Calculated properties

zinc oxide, As-on-Zn substitution, spin magnetic moments of 1 and 0 μB in charge states +2 and +1, respectively
functional: HSE06 + one-dimensional multiphonon theory
remark: one charge is never the lowest (negative U); one vibration describes it poorly; near or past the s-wave limit, so it only shows fast capture; such values missed their lab check badly, and real capture can be far faster
electron capture cross-section σn at 300 K via direct multiphonon emission, defect charge q = +2 before capture: 1.2e-11 cm²
electron capture cross-section σn at 150 K via direct multiphonon emission, defect charge q = +2 before capture: 2.6e-11 cm²
electron capture cross-section σn at 450 K via direct multiphonon emission, defect charge q = +2 before capture: 7.6e-12 cm²
electron capture coefficient Cn at 300 K by direct multiphonon capture, initial charge state +2: 0.00029 cm³/s
Ea of the electron capture cross section around 300 K, defect initially in charge state +2: -0.03 eV

beta-gallium oxide (C2/m, No. 12), Cd-on-Ga substitution, Ga site, CN = 6 (O), d_avg = 2.00 Å, M = 2 μB (q = +1), 1 μB (q = 0)
functional: HISS + one-dimensional multiphonon theory with HSE06 coupling
remark: the carrier moves to other atoms on the way, and a lower barrier may exist; the host also self-traps holes; such values missed their lab check badly, and real capture can be far faster
σp(T = 300 K) for direct multiphonon capture of a hole at a defect of charge 0: 2.8e-15 cm²

ZnTe (F-43m), Cl on Te's site, net spin 1 μB at charge 0 and 0 μB at charge -1
functional: HISS + one-dimensional multiphonon theory with HSE06 coupling
remark: one charge is never the lowest (negative U); one vibration describes it poorly; other routes probably dominate; such values missed their lab check badly, and real capture can be far faster
σp(T = 300 K) for direct multiphonon capture of a hole at a defect of charge -1: 1.6e-24 cm²

bixbyite In2O3 (Ia-3), interstitial H next to interstitial O, net spin 1 μB at charge +2 and 0 μB at charge +1, in a metastable form at charge +2
functional: DD-r2SCAN + one-dimensional multiphonon theory with HSE06 coupling
remark: the pair isn't bound at some charges; the host also self-traps holes; from an extrapolated curve; the repulsion is overstated; such values missed their lab check badly, and real capture can be far faster
σp(T = 300 K) for direct multiphonon capture of a hole at a defect of charge +1: 6.4e-22 cm²

monoclinic HfO2 (P21/c), S on O's site next to a vacancy of O, on the O site with 3 Hf neighbours at a mean 2.08 Å and the O site with 3 Hf neighbours at a mean 2.08 Å, net spin 1 μB at charge +3 and 0 μB at charge +2, in a metastable form at charge +2
functional: DD-r2SCAN + one-dimensional multiphonon theory with HSE06 coupling
remark: it has rearranged away from the named sites; one charge is never the lowest (negative U); the host also self-traps holes; the repulsion is overstated; such values missed their lab check badly, and real capture can be far faster
σp(T = 300 K) for direct multiphonon capture of a hole at a defect of charge +2: 1.7e-19 cm²

rutile SnO2 (P42/mnm), Cu on Sn's site, net spin 3 μB at charge 0 and 2 μB at charge -1
functional: r2SCAN + one-dimensional multiphonon theory with HSE06 coupling
remark: the spin is unsure; from an extrapolated curve; near or past the s-wave limit, so it only shows fast capture; such values missed their lab check badly, and real capture can be far faster
σp(T = 300 K) for direct multiphonon capture of a hole at a defect of charge -1: 1.1e-13 cm²

tetragonal strontium titanate, Cd-on-Ti substitution, spin magnetic moments of 1 and 0 μB in charge states -1 and -2, respectively
functional: HISS + one-dimensional multiphonon theory with HSE06 coupling
remark: one charge is never the lowest (negative U); depends on the cell's size; may include a distortion of the host itself; such values missed their lab check badly, and real capture can be far faster
electron capture cross-section σn at 300 K via direct multiphonon emission, defect charge q = -1 before capture: 7.1e-21 cm²

rutile titanium dioxide (P4_2/mnm, No. 136), Cr-on-Ti substitution, spin magnetic moments of 2 and 3 μB in charge states 0 and -1, respectively
functional: DD-r2SCAN + one-dimensional multiphonon theory with HSE06 coupling
remark: depends on the cell's size; the host also self-traps holes; from an extrapolated curve; near or past the s-wave limit, so it only shows fast capture; such values missed their lab check badly, and real capture can be far faster
σp(T = 300 K) for direct multiphonon capture of a hole at a defect of charge -1: 3.4e-14 cm²

silicon, complex of a substitutional Te impurity and a substitutional Se impurity, spin magnetic moments of 1 and 0 μB in charge states +1 and 0, respectively
functional: HISS + one-dimensional multiphonon theory with HSE06 coupling
remark: depends on the cell's size; from an extrapolated curve; other routes probably dominate; such values missed their lab check badly, and real capture can be far faster
electron capture cross-section σn at 300 K via direct multiphonon emission, defect charge q = +1 before capture: 4.4e-15 cm²

beta-silicon carbide, Co-on-Si substitution, spin magnetic moments of 4 and 3 μB in charge states -1 and -2, respectively
functional: HISS + one-dimensional multiphonon theory with HSE06 coupling
remark: the spin is unsure; other routes probably dominate; such values missed their lab check badly, and real capture can be far faster
electron capture cross-section σn at 300 K via direct multiphonon emission, defect charge q = -1 before capture: 1.1e-23 cm²

gallium nitride, complex of a Cd-on-Ga substitution and a Cd-on-Ga substitution, spin magnetic moments of 3 and 2 μB in charge states +1 and 0, respectively
functional: r2SCAN + one-dimensional multiphonon theory with HSE06 coupling
remark: the spin is unsure; one charge would lose its carrier to a band; such values missed their lab check badly, and real capture can be far faster
σp(T = 300 K) for direct multiphonon capture of a hole at a defect of charge 0: 5.2e-18 cm²

cubic boron nitride, Cr-on-B substitution, spin magnetic moments of 3 and 4 μB in charge states 0 and -1, respectively
functional: HISS + one-dimensional multiphonon theory with HSE06 coupling
remark: such values missed their lab check badly, and real capture can be far faster
electron capture cross-section σn at 300 K via direct multiphonon emission, defect charge q = 0 before capture: 6.1e-19 cm²

rutile germanium dioxide, N-on-O substitution, total magnetization (μB): 1 for q = +4, 0 for q = +3, metastable minimum for q = +3
functional: HSE06 + one-dimensional multiphonon theory
remark: it has rearranged away from the named sites; the same atoms are lower as another defect; one charge is never the lowest (negative U); the repulsion is overstated; such values missed their lab check badly, and real capture can be far faster
σp(T = 300 K) for direct multiphonon capture of a hole at a defect of charge +3: 2.5e-24 cm²
σp(T = 450 K) for direct multiphonon capture of a hole at a defect of charge +3: 7.9e-23 cm²
hole capture coefficient Cp at 300 K by direct multiphonon capture, initial charge state +3: 2.6e-17 cm³/s
Ea(σp) near 300 K, q = +3 before capture: 0.24 eV

hafnon (hafnium silicate), vanadium-on-Hf substitution, spin magnetic moments of 1 and 2 μB in charge states 0 and -1, respectively
functional: DD-r2SCAN + one-dimensional multiphonon theory with HSE06 coupling
remark: the carrier changes its orbital on the way; from an extrapolated curve; other routes probably dominate; depends on where the coupling is taken; such values missed their lab check badly, and real capture can be far faster
σp(T = 300 K) for direct multiphonon capture of a hole at a defect of charge -1: 2.4e-23 cm²

InGaZnO4 (P2/m), N on O's site next to Sn on Ga's site, with its cations ordered, on the O site with 2 Ga + 2 Zn neighbours at a mean 2.03 Å, net spin 1 μB at charge +3 and 0 μB at charge +2
functional: DD-r2SCAN + one-dimensional multiphonon theory with HSE06 coupling
remark: one charge is never the lowest (negative U); the pair isn't bound at some charges; the repulsion is overstated; such values missed their lab check badly, and real capture can be far faster
σp(T = 300 K) for direct multiphonon capture of a hole at a defect of charge +2: 8.1e-21 cm²

low quartz (silica), complex of a S-on-O substitution and a F-on-O substitution, total magnetization (μB): 1 for q = 0, 0 for q = -1, metastable minimum for q = -1
functional: r2SCAN + one-dimensional multiphonon theory with HSE06 coupling
remark: one charge is never the lowest (negative U); one vibration describes it poorly; from an extrapolated curve; other routes probably dominate; such values missed their lab check badly, and real capture can be far faster
σp(T = 300 K) for direct multiphonon capture of a hole at a defect of charge -1: 1.8e-19 cm²